Simulation summary

zinc telluride (ZnTe) (space group F$\bar{4}$3m), at 1.5 GPa by PBE+U → hole effective mass (harmonic mean over directions) 0.213 m_e [experiment: ZnTe (F-43m) at ambient pressure: hole mass 0.6 m_e (300 K)]
sodium iodide (NaI) (space group Fm$\bar{3}$m) by revTPSS → hole effective mass (harmonic mean over directions) 0.804 m_e
lanthanum gallium oxide (LaGaO$_3$) (space group R$\bar{3}$c), constrained to the LaAlO$_3$ lattice by DFT-PBEsol → hole effective mass (harmonic mean over directions) 1.177 m_e
B$_2$NP (space group P3m1) by GFN1-xTB (tight binding) → hole effective mass (harmonic mean over directions) 0.366 m_e, Voigt–Reuss–Hill shear modulus 174.3 GPa, VRH-averaged elastic modulus E 412.8 GPa, single-crystal elastic constant C11 435.3 GPa, single-crystal elastic constant C12 85.22 GPa
AlBP$_2$ (space group R3m) by DFT-PBE → hole effective mass (harmonic mean over directions) 0.348 m_e
antifluorite Li$_2$Se (space group Fm$\bar{3}$m), +1.6% [001] uniaxial strain, lateral dimensions fixed by DFT-PBEsol → hole effective mass (harmonic mean over directions) 0.563 m_e, strain energy 0.916 meV atom⁻¹, uniaxial tensile stress (negative in compression) 1.073 GPa
w-BN (space group P63mc), +0.8% biaxial strain in the (11-20) plane by DFT-PBE → hole effective mass (harmonic mean over directions) 0.689 m_e
lanthanum yttrium oxide (LaYO$_3$) (space group P3m1), at 1.5 GPa by DFT-PBE → hole effective mass (harmonic mean over directions) 1.113 m_e